First-principles data

- bilayer of H-WSeTe (Se-W-Te from the bottom) on H-WSeTe (Te-W-Se from the bottom) in AbA CbC stacking, sites lettered from the bottom, anions in capitals: rev-vdW-DF2 (remark: not checked against measurements) E_VBM − E_vac (top side) -4.339 eV, CBM energy referenced to the top-surface vacuum level -3.502 eV
- a parallel bilayer of MgCl2 on HfS2 in AbC BcA stacking, sites lettered from the bottom, anions in capitals, strained to a common lattice: rev-vdW-DF2 with spin-orbit coupling (remark: not checked against measurements) zone-center VBM energy with the top-side vacuum level set to zero -6.387 eV, layer 1 contribution to the VBM (layers counted from the bottom) 100 %, layer 2 contribution to the VBM (layers counted from the bottom) 0.00 %, M-point conduction-band minimum (CBM) measured from the upper-surface vacuum level -5.271 eV, CBM weight on layer 1 from the bottom 100 %, CBM weight on layer 2 from the bottom 0.00 %
- bilayer of GaSe-type GaInS2 (S-In-Ga-S from the bottom) on PtSe2 in AbC BaaB stacking, sites lettered from the bottom, anions in capitals, strained to a common lattice: r2SCAN+rVV10 (remark: not checked against measurements) VBM relative to the vacuum level above (at 0.24 of the way from Γ to K) -5.501 eV, layer 1 contribution to the VBM (layers counted from the bottom) 82 %, layer 2 contribution to the VBM (layers counted from the bottom) 18 %, conduction band minimum (CBM) relative to the top-side vacuum level, at 0.48 of the way from Γ to M -3.947 eV, CBM weight on layer 1 from the bottom 94 %, CBM weight on layer 2 from the bottom 6 %
- AbC BcA-stacked parallel bilayer of CdI2-structured ZnCl2 on HfS2, sites lettered from the bottom, anions in capitals, strained to a common lattice: rev-vdW-DF2 with spin-orbit coupling (remark: not checked against measurements) zone-center VBM energy with the top-side vacuum level set to zero -6.334 eV, layer 1 contribution to the VBM (layers counted from the bottom) 100 %, layer 2 contribution to the VBM (layers counted from the bottom) 0.00 %, M-point conduction-band minimum (CBM) measured from the upper-surface vacuum level -5.327 eV, CBM weight on layer 1 from the bottom 100 %, CBM weight on layer 2 from the bottom 0.00 %
- α-In2Se3-type monolayer Ga2S2Se (S-Ga-S-Ga-Se, bottom to top), the polar form is the one with its fourfold metal below, in the reversed form with its fourfold metal above, on the polar form's lattice: PBEsol (remark: not checked against measurements) E_VBM − E_vac (top side) -5.251 eV, CBM energy referenced to the top-surface vacuum level -3.372 eV
- antiparallel ZnBr2 bilayer built from CdI2-type layers, AbC AcB stacked, sites lettered from the bottom, anions in capitals: LDA (remark: not checked against measurements) E_VBM − E_vac (top side) -6.986 eV, CBM energy referenced to the top-surface vacuum level -3.750 eV
- one-layer CuGaP2Se6 sheet adopting the CuInP2S6 structure, relaxed from a polar start, dipole pointing up: HSE06 on r2SCAN+rVV10 geometries (remark: not checked against measurements; another form is lower than the polar one) valence band edge Ev(K) relative to the vacuum above the top surface -6.006 eV, conduction band minimum at Γ relative to the top vacuum level -4.121 eV
- GaSe multilayer (N = 4) with stacking sequence (AbbA)(BccB)(AbbA)(BaaB), sites lettered from the bottom, anions in capitals: optB86b-vdW (remark: not checked against measurements) E_VBM − E_vac (top side) -5.390 eV, CBM energy referenced to the top-surface vacuum level -4.279 eV
- bilayer of GaSe-type Ga2SSe (Se-Ga-Ga-S from the bottom) on ZrS2 in AbC AccA stacking, sites lettered from the bottom, anions in capitals, strained to a common lattice: optB86b-vdW (remark: not checked against measurements) E_VBM − E_vac (top side) -6.224 eV, CBM energy referenced to the top-surface vacuum level -5.608 eV
- ML HfS2 atop polar ML CuGaP2Se6, √3×√3 on 1×1 cells, rotated by 30°, the polar layer strained to fit, the polar layer's dipole away from HfS2, which lies on its side without the Cu: rev-vdW-DF2 with spin-orbit coupling (remark: not checked against measurements) valence-band maximum (VBM) referenced to the upper vacuum level, at the zone-folded Γ point of the supercell -5.772 eV, layer 1 contribution to the VBM (layers counted from the bottom) 100 %, layer 2 contribution to the VBM (layers counted from the bottom) 0.00 %, E_CBM − E_vac(above) at M of the supercell's folded zone -5.360 eV, CBM weight on layer 1 from the bottom 2 %, CBM weight on layer 2 from the bottom 98 %
- monolayer of SiTe isostructural with SnS, relaxed from a polar start: PBEsol (remark: not checked against measurements; another form is lower than the polar one) E_VBM − E_vac (top side) -3.579 eV, CBM energy referenced to the top-surface vacuum level -3.395 eV
- NbOI2-type monolayer NbOI2, at +4% strain along the halogen-bridged axis with the other axis held, relaxed from a polar start: PBEsol (remark: not checked against measurements; it has no polar well) E_VBM − E_vac (top side) -5.184 eV, CBM energy referenced to the top-surface vacuum level -4.656 eV